First-principles data

## perovskite CaTiO3 supercell of 8 formula units with 1 Ti replaced by Ga and another 1 by Nb, lowest-energy config. found, stress = 0, SG P1, pseudocubic a ≤ b ≤ c
PBEsol on r²SCAN+rVV10 geometries results
remark: not checked against measurements
average Born effective charge of Nb along the a axis: 7.95 e
mean Born effective charge Z*bb of Nb: 6.48 e
avg. Nb Born effective charge (BEC, cc component): 7.88 e
average Born effective charge of Ga along the a axis: 4.21 e
mean Born effective charge Z*bb of Ga: 4.20 e
avg. Ga Born effective charge (BEC, cc component): 4.24 e

## perovskite SrTiO3 with 2 Nb for Ti and 1 Sr vacancy in 4 formula units, lowest arrangement found, stress-free, space group C2, pseudocubic axes a ≤ b ≤ c
PBEsol on r²SCAN+rVV10 geometries results
remark: not checked against measurements
average Born effective charge of Nb along the a axis: 8.31 e
mean Born effective charge Z*bb of Nb: 8.04 e
avg. Nb Born effective charge (BEC, cc component): 7.81 e
average Born effective charge of O along the a axis: -3.26 e
mean Born effective charge Z*bb of O: -3.19 e
avg. O Born effective charge (BEC, cc component): -3.11 e